Simulation summary

We ran PET-OMAD-S (machine-learned potential) on Ga2InP2Sb (Cm) and found that its B0 is 62 GPa.
When AuNSr2 (R-3m) is calculated with GGA-PBEsol, the B0 is 49 GPa.
When Ag2Cs3KSb2 (Pm) is calculated with Hartree-Fock, the B0 is 12 GPa.
We ran MACE-MPA-0 (machine-learned potential) on GaInLi2Te4 (I-4) and found that its B0 is 26 GPa.
When Ba2AlGa3Se8 (Pm) is calculated with GGA-PBEsol, the B0 is 30 GPa.
We ran PET-OMAD-S (machine-learned potential) on AlS4W (P21/c) and found that its B0 is 49 GPa.
When AuIr2Y3 (P4/mmm) is calculated with MACE-MPA-0 (machine-learned potential), the B0 is 108 GPa.
When AuInZr (P63mc) is calculated with PET-OMAD-S (machine-learned potential), the B0 is 102 GPa.
When Ca2LaSe3 (Immm) is calculated with HSE, the B0 is 58 GPa.
We ran SevenNet-l3i5 (machine-learned potential) on AgCu2Hf3 (P4/mmm) and found that its B0 is 122 GPa.
We ran HSE on Ag4AuSn (C2/m) and found that its B0 is 91 GPa.
When Lu3S2Te (P-3m1) is calculated with HSE, the B0 is 90 GPa.
We ran DFT-LDA on Nb2Ru (I4/mmm) and found that its B0 is 243 GPa.
When Na2LiAlI4 (I4/mmm) is calculated with GGA-PBEsol, the B0 is 19 GPa.
We ran GGA-PBEsol on Mo2N3Ti2 (I4/mmm) and found that its B0 is 307 GPa.
When Cu2MgSe4Si (I-42m) is calculated with GGA-PBEsol, the B0 is 68 GPa.
We ran GGA-PBEsol on marcasite-type CoSe2 and found that its B0 is 128 GPa.
When AlHfIn3V2 (Fmm2) is calculated with GGA-PBEsol, the B0 is 121 GPa.
We ran SevenNet-0 (machine-learned potential) on Ag2HfPd6Zr3 (I4mm) and found that its B0 is 142 GPa.
We ran HSE on CLaSi2V2 (P4/mmm) and found that its B0 is 163 GPa.
When B4Co2LaRu2Y (C222) is calculated with SevenNet-l3i5 (machine-learned potential), the B0 is 124 GPa.
When As4BeCdSn2 (I-4) is calculated with PET-OMAD-S (machine-learned potential), the B0 is 58 GPa.
We ran MACE-MPA-0 (machine-learned potential) on NiSiTa (F-43m) and found that its B0 is 233 GPa.
When Sr4CaS5 (I4/mmm) is calculated with PET-MAD-S 1.6 (machine-learned potential), the B0 is 54 GPa.